{"formula": "ZrInAl", "sg": "I4_1/amd, No. 141", "case": "(001) slab", "xc": "r2SCAN meta-GGA", "remark": "on (001), N next to Zr, H to In and Zr", "dissociation barrier of adsorbed NH3 (r2SCAN) [eV]": 1.67, "dissociative adsorption barrier of gas-phase NH3 (r2SCAN) [eV]": 0.64, "r2SCAN transition-state energy for NH3 dissociation [eV]": 0.645}
{"formula": "Sr2LaAu3", "sg": "Cmmm, No. 65", "case": "(010) slab", "xc": "r2SCAN meta-GGA", "remark": "on (010), N next to Sr, H to Au and Sr", "dissociation barrier of adsorbed NH3 (r2SCAN) [eV]": 0.84, "dissociative adsorption barrier of gas-phase NH3 (r2SCAN) [eV]": 0.15, "final-state energy for NH3 dissociation onto adjacent sites (r2SCAN) [eV]": -1.18, "r2SCAN transition-state energy for NH3 dissociation [eV]": 0.151}
{"formula": "Er4SiTe3", "sg": "Cmmm, No. 65", "case": "(201) slab", "xc": "r2SCAN meta-GGA", "remark": "on (201), N next to Er, H to Er and Si", "dissociation barrier of adsorbed NH3 (r2SCAN) [eV]": 1.02, "final-state energy for NH3 dissociation onto adjacent sites (r2SCAN) [eV]": -0.83, "r2SCAN transition-state energy for NH3 dissociation [eV]": -0.077}
{"formula": "Fe13Ga3", "sg": "Amm2, No. 38", "case": "(100) slab", "xc": "r2SCAN meta-GGA", "remark": "on the second side of (100), next to Fe", "dissociation barrier of adsorbed NH3 (r2SCAN) [eV]": 1.01, "dissociative adsorption barrier of gas-phase NH3 (r2SCAN) [eV]": 0.40, "final-state energy for NH3 dissociation onto adjacent sites (r2SCAN) [eV]": -0.99, "r2SCAN transition-state energy for NH3 dissociation [eV]": 0.399}
{"formula": "CaNiIn4", "sg": "Pmma, No. 51", "case": "(211) slab", "xc": "r2SCAN meta-GGA", "remark": "on (211), N next to Ca and Ni, H to Ni", "dissociation barrier of adsorbed NH3 (r2SCAN) [eV]": 1.33, "dissociative adsorption barrier of gas-phase NH3 (r2SCAN) [eV]": 0.34, "r2SCAN transition-state energy for NH3 dissociation [eV]": 0.34}
{"formula": "Zr2P3S", "sg": "P4mm, No. 99", "case": "(001) slab", "xc": "r2SCAN meta-GGA", "remark": "on the P side of (001), N next to Zr, H to P", "dissociation barrier of adsorbed NH3 (r2SCAN) [eV]": 1.47, "dissociative adsorption barrier of gas-phase NH3 (r2SCAN) [eV]": 0.74, "final-state energy for NH3 dissociation onto adjacent sites (r2SCAN) [eV]": 0.49, "r2SCAN transition-state energy for NH3 dissociation [eV]": 0.742}
{"formula": "CuMnTiS4", "sg": "Imma, No. 74", "case": "(001) slab", "xc": "r2SCAN meta-GGA", "remark": "on the second side of (001), N next to Ti, H to S", "dissociation barrier of adsorbed NH3 (r2SCAN) [eV]": 1.45, "dissociative adsorption barrier of gas-phase NH3 (r2SCAN) [eV]": 0.35, "final-state energy for NH3 dissociation onto adjacent sites (r2SCAN) [eV]": 0.01, "r2SCAN transition-state energy for NH3 dissociation [eV]": 0.347}
{"formula": "antiperovskite La3AlN", "case": "(100) slab", "xc": "r2SCAN meta-GGA", "remark": "on the La2N side of (100), N next to La, H to La and N", "dissociation barrier of adsorbed NH3 (r2SCAN) [eV]": 0.55, "r2SCAN transition-state energy for NH3 dissociation [eV]": -0.106}
{"formula": "Pr3P2Se", "sg": "P-3m1, No. 164", "case": "(10-12) slab", "xc": "r2SCAN meta-GGA", "remark": "on (10−12), N next to Pr, H to P and Pr", "dissociation barrier of adsorbed NH3 (r2SCAN) [eV]": 1.27, "dissociative adsorption barrier of gas-phase NH3 (r2SCAN) [eV]": 0.40, "final-state energy for NH3 dissociation onto adjacent sites (r2SCAN) [eV]": 0.27, "r2SCAN transition-state energy for NH3 dissociation [eV]": 0.401}
{"formula": "CaMg4Sn2", "sg": "P4_2/mnm, No. 136", "case": "(221) slab", "xc": "r2SCAN meta-GGA", "remark": "on the Sn side of (221), next to Mg", "dissociation barrier of adsorbed NH3 (r2SCAN) [eV]": 1.21, "dissociative adsorption barrier of gas-phase NH3 (r2SCAN) [eV]": 0.28, "r2SCAN transition-state energy for NH3 dissociation [eV]": 0.284}
{"formula": "CoCu3Al4", "sg": "P4/mmm, No. 123", "case": "(104) slab", "xc": "r2SCAN meta-GGA", "remark": "on (104), N next to Al and Co, H to Co", "dissociation barrier of adsorbed NH3 (r2SCAN) [eV]": 1.00, "dissociative adsorption barrier of gas-phase NH3 (r2SCAN) [eV]": 0.29, "final-state energy for NH3 dissociation onto adjacent sites (r2SCAN) [eV]": -0.73, "r2SCAN transition-state energy for NH3 dissociation [eV]": 0.291}
{"formula": "Li2Sr3Sn5", "sg": "P4/mbm, No. 127", "case": "(110) slab", "xc": "r2SCAN meta-GGA", "remark": "on the Sr side of (110), N next to Sr, H to Sn and Sr", "dissociation barrier of adsorbed NH3 (r2SCAN) [eV]": 0.98, "dissociative adsorption barrier of gas-phase NH3 (r2SCAN) [eV]": 0.19, "final-state energy for NH3 dissociation onto adjacent sites (r2SCAN) [eV]": -0.68, "r2SCAN transition-state energy for NH3 dissociation [eV]": 0.191}
{"formula": "Hf2AsP", "sg": "P63/mmc", "case": "(10-10) surface", "xc": "r2SCAN meta-GGA", "remark": "on (10−10), N next to Hf, H to As and Hf", "dissociation barrier of adsorbed NH3 (r2SCAN) [eV]": 1.11, "r2SCAN transition-state energy for NH3 dissociation [eV]": -0.201}
{"formula": "Tb3InS", "sg": "Pnma", "case": "(103) surface", "xc": "r2SCAN meta-GGA", "remark": "on (103), next to Tb", "dissociation barrier of adsorbed NH3 (r2SCAN) [eV]": 0.68, "final-state energy for NH3 dissociation onto adjacent sites (r2SCAN) [eV]": -3.37, "r2SCAN transition-state energy for NH3 dissociation [eV]": -0.484}
{"formula": "CaAg2Bi2", "sg": "Cmcm", "case": "(010) surface", "xc": "r2SCAN meta-GGA", "remark": "on the Ca side of (010), N next to Ca, H to Bi and Ca", "dissociation barrier of adsorbed NH3 (r2SCAN) [eV]": 1.89, "dissociative adsorption barrier of gas-phase NH3 (r2SCAN) [eV]": 1.12, "r2SCAN transition-state energy for NH3 dissociation [eV]": 1.119}
{"formula": "Sr2Ag2Al", "sg": "Fdd2, No. 43", "case": "(111) slab", "xc": "r2SCAN meta-GGA", "remark": "on the SrAg side of (111), N next to Sr, H to Ag and Sr", "dissociation barrier of adsorbed NH3 (r2SCAN) [eV]": 0.73, "final-state energy for NH3 dissociation onto adjacent sites (r2SCAN) [eV]": -1.60, "r2SCAN transition-state energy for NH3 dissociation [eV]": -0.043}